compound  symmetry  case  method  result
ordered La$_{4}$WTe$_{2}$Se$_{0.5}$S$_{0.5}$  C2/m, #12  in the unit cell of La$_{8}$Sb$_{2}$Te$_{4}$SeS  BEEF-vdW  density of states within about 0.4 eV of the Fermi level 0.846 states/eV per atom
W$_{3}$NbSSe$_{7}$  P3m1, #156  pressure: 4.5 GPa  HSE12s  density of states within about 0.4 eV of the Fermi level 0.181 states/eV per atom
GeSi12C  R3m  +1% biaxial strain in the (0001) plane  DFT (r2SCAN)  density of states within about 0.4 eV of the Fermi level 0.043 states/eV per atom; energy relative to the unstrained cell 2.617 meV/atom; mean in-plane stress, positive in tension 2.199 GPa
Pb$_{6}$Ru$_{4}$Y  I$\bar{4}$2m, #121  in the unit cell of YRu$_{4}$Sn$_{6}$  MS-B86bl  density of states within about 0.4 eV of the Fermi level 0.621 states/eV per atom